Computed values

r²SCAN run on monoclinic PdNi3TiZrHfAs4 (Pm) finished: elastic constant (C44) = 78.6 GPa, elastic constant (C55) = 66.6 GPa, elastic constant (C66) = 75.1 GPa, elastic constant (C15) = -4.4 GPa, elastic constant (C25) = 1.9 GPa, elastic constant (C35) = -12.7 GPa
r2SCAN+U+rVV10 run on monoclinic CsCrBr3 (cesium chromium tribromide) (C2/c) finished: elastic constant (C11) = 33.4 GPa, elastic constant (C12) = 12.5 GPa, elastic constant (C13) = 7.6 GPa, elastic constant (C22) = 35.3 GPa, elastic constant (C23) = 7.6 GPa, elastic constant (C33) = 36.9 GPa
r²SCAN run on La2Nb2N3 (C2/m) finished: elastic constant (C46) = -2.0 GPa
r²SCAN run on orthorhombic GaRuV2 (Immm) finished: elastic constant (C11) = 256 GPa, elastic constant (C12) = 103 GPa, elastic constant (C13) = 172 GPa, elastic constant (C22) = 243 GPa, elastic constant (C23) = 110 GPa, elastic constant (C33) = 313 GPa
r²SCAN run on LaFeCoB2 (I-4m2) finished: elastic constant (C11) = 316 GPa, elastic constant (C12) = 74.8 GPa, elastic constant (C13) = 77.8 GPa, elastic constant (C33) = 202 GPa, elastic constant (C44) = 48.0 GPa, elastic constant (C66) = 121 GPa
r²SCAN run on SrTaO3 (Pnma) finished: elastic constant (C44) = 62.3 GPa, elastic constant (C55) = 118 GPa, elastic constant (C66) = 60.5 GPa
r²SCAN run on rhombohedral Zr3MnSe6 (R-3) finished: elastic constant (C11) = 118 GPa, elastic constant (C12) = 27.7 GPa, elastic constant (C13) = 28.0 GPa, elastic constant (C33) = 75.7 GPa, elastic constant (C44) = 31.2 GPa, elastic constant (C14) = 0.0 GPa
r2SCAN+rVV10 run on triclinic C16H11CdIN2O (P-1) finished: elastic constant (C45) = -0.6 GPa, elastic constant (C46) = 0.1 GPa, elastic constant (C56) = -0.7 GPa
r2SCAN+rVV10 run on C14H16N2O6Zn (P-1) finished: elastic constant (C11) = 35.0 GPa, elastic constant (C12) = 12.6 GPa, elastic constant (C13) = 14.6 GPa, elastic constant (C22) = 19.9 GPa, elastic constant (C23) = 10.4 GPa, elastic constant (C33) = 24.4 GPa
r²SCAN run on monoclinic Pt3RhB2 (Pm) finished: elastic constant (C44) = 32.1 GPa, elastic constant (C55) = 69.5 GPa, elastic constant (C66) = 89.8 GPa, elastic constant (C15) = -0.7 GPa, elastic constant (C25) = -5.5 GPa, elastic constant (C35) = 2.9 GPa
r²SCAN run on monoclinic PuAg3Li2O6 (C2/m) finished: elastic constant (C46) = 1.0 GPa
r²SCAN run on NiP2 (Pnnm) finished: elastic constant (C11) = 229 GPa, elastic constant (C12) = 65.6 GPa, elastic constant (C13) = 140 GPa, elastic constant (C22) = 380 GPa, elastic constant (C23) = 43.7 GPa, elastic constant (C33) = 272 GPa
r2SCAN+rVV10 run on monoclinic TiGeTe6 (C2/m) finished: elastic constant (C44) = 26.6 GPa, elastic constant (C55) = 8.4 GPa, elastic constant (C66) = 11.3 GPa, elastic constant (C15) = 1.0 GPa, elastic constant (C25) = -0.9 GPa, elastic constant (C35) = -4.2 GPa
r²SCAN run on triclinic ThH2S3O12 (P-1) finished: elastic constant (C44) = 19.1 GPa, elastic constant (C55) = 38.1 GPa, elastic constant (C66) = 31.1 GPa, elastic constant (C14) = 3.3 GPa, elastic constant (C15) = 3.1 GPa, elastic constant (C16) = -5.0 GPa
r²SCAN run on monoclinic WVSi4 (C2/m) finished: elastic constant (C46) = 5.3 GPa
r²SCAN run on orthorhombic WTi (Pmma) finished: elastic constant (C44) = 50.3 GPa, elastic constant (C55) = 53.1 GPa, elastic constant (C66) = 81.0 GPa